Computed values

According to DFT-LDA, the (100) surface of Hf2WTiO8 (space group Imm2) (10.0 Å film) has a net spin moment of 0.01 Bohr magnetons per atom.
At the HSE03 level, monoclinic AgPd₆Mn₂ (space group C2/m) (remark: not the ground state) shows a net spin moment of 1.10 Bohr magnetons per atom.
At the DFT (PBEsol) level, the (100) surface of Fe2CoPdNi2 (space group C2/m) (11.3 Å film) shows a net spin moment of 1.49 Bohr magnetons per atom.
At the r2SCAN meta-GGA level, hexagonal CuCoSr₂P₂ (11-20) (space group P-6m2) (3.9 Å thick film) shows a net spin moment of 0.33 Bohr magnetons per atom.
According to r2SCAN meta-GGA, monoclinic FeYbGe (010) (space group C2/m) (8.2 Å thick film) has a net spin moment of 0.87 Bohr magnetons per atom.
At the N12 level, tetragonal MnPt₃La₂Si₄ (space group P-4m2) shows a net spin moment of 0.26 Bohr magnetons per atom.
At the HISS level, trigonal Pd₃Co₃Fe₂ (11-20) (space group P3m1) (5.3 Å thick film) shows a net spin moment of 1.68 Bohr magnetons per atom.
At the r2SCAN meta-GGA level, tetragonal CoBaSi (space group P4/nmm) shows a net spin moment of 0.12 Bohr magnetons per atom.
At the PBEsol+SOC level, inverse Heusler AlCoFe₂ (110) (6.0 Å thick film) shows a net spin moment of 1.44 Bohr magnetons per atom.
According to r2SCAN meta-GGA, a (10-10) film of Fe6Co5Ni (about 10 Å thick ({211} on the underlying cubic axes)) has a net spin moment of 2.34 Bohr magnetons per atom.
According to mBEEF, tetragonal Mn₂YbGe₂ (space group I4/mmm) (remark: 4f moments left out) has a net spin moment of 0.97 Bohr magnetons per atom.
At the HSE06 hybrid DFT level, YFe2Ge2 (space group I4/mmm) (remark: doubtful: the run may have ended in a false, metastable or unconverged electronic or spin state) shows a net spin moment of 0.46 Bohr magnetons per atom.
At the r²SCAN-L level, cubic Ni₄FeZr (space group F-43m) shows a net spin moment of 0.64 Bohr magnetons per atom.
At the rMS-RPBEl level, a 2D form of monoclinic Mn₂GeBr₆ (space group C2/m) (1 ML) shows a net spin moment of 1.11 Bohr magnetons per atom.
At the DFT (PBEsol) level, cubic InFe₇CN (space group F-43m) shows a net spin moment of 1.02 Bohr magnetons per atom.
According to BEEF-vdW, monoclinic ordered Ba₀.₅Sr₀.₅RuIrO₆ (space group C2) has a net spin moment of 0.11 Bohr magnetons per atom.
According to DFT (PBEsol), monoclinic Cr₂ScTe₄ (001) (space group C2/m) (18.4 Å thick film) has a net spin moment of 0.97 Bohr magnetons per atom.
According to r2SCAN meta-GGA, tetragonal Co₄FeSb₄ (space group I4/m) has a net spin moment of 0.72 Bohr magnetons per atom.
At the HSE06+D3(BJ) level, a 2D form of orthorhombic PuBr₃ (space group Cmcm) (1 ML) shows a net spin moment of 1.25 Bohr magnetons per atom.
According to DFT (PBEsol), cubic CoFeTaTi (110) (space group F-43m) (4.2 Å thick film) has a net spin moment of 0.00 Bohr magnetons per atom.
At the DFT (PBEsol) level, a (001)-cut slab of IrTiSc (approximately 8 Å thick, indexed in the ordered unit cell, with La on the outermost Sc sites) shows a net spin moment of 0.15 Bohr magnetons per atom.
According to r2SCAN meta-GGA, hexagonal Pt₂Co (10-10) (space group P-62m) (6.3 Å thick film) has a net spin moment of 0.99 Bohr magnetons per atom.
At the DFT (PBEsol) level, a (001) film of MnGaSn (about 12 Å thick, with In for the outermost Sn) shows a net spin moment of 0.86 Bohr magnetons per atom.
According to DFT (PBEsol), Mn2Fe4PdPtCo4 (space group C2/m) has a net spin moment of 2.16 Bohr magnetons per atom.